r2SCAN shifted to the HSE06 gap gives RbNaSnF$_6$ (rubidium sodium tin fluoride) in #163 a refractive index in the long-wavelength limit of 1.35, a high-frequency dielectric constant of 1.83, a RI at 589 nm of 1.36, a long-wavelength birefringence of 0.005, a Δn(589 nm) of 0.005 and a reciprocal dispersive power of 91.
r2SCAN+rVV10 shifted to the HSE06 gap predicts that ThH2I2 in R-3m has a refractive index in the long-wavelength limit of 2.43, a high-frequency dielectric constant of 5.88, a RI at 589 nm of 2.57, a long-wavelength birefringence of 0.004, a Δn(589 nm) of 0.010 and a reciprocal dispersive power of 12.
r2SCAN+U shifted to the HSE06 gap gives MnCrO$_4$ (manganese chromium oxide) in #63 a refractive index in the long-wavelength limit of 2.51, a high-frequency dielectric constant of 6.29, a RI at 589 nm of 2.95, a long-wavelength birefringence of 0.175, a Δn(589 nm) of 0.317 and a lowest photon energy with direct absorption coefficient α$_{dir}$ ≥ 1 μm⁻¹ of 1.47 eV.
r2SCAN shifted to the HSE06 gap gives MgZnPdF$_6$ (magnesium zinc palladium fluoride) in #163 a refractive index in the long-wavelength limit of 1.56, a high-frequency dielectric constant of 2.44, a RI at 589 nm of 1.58, a long-wavelength birefringence of 0.008, a Δn(589 nm) of 0.006 and a reciprocal dispersive power of 38.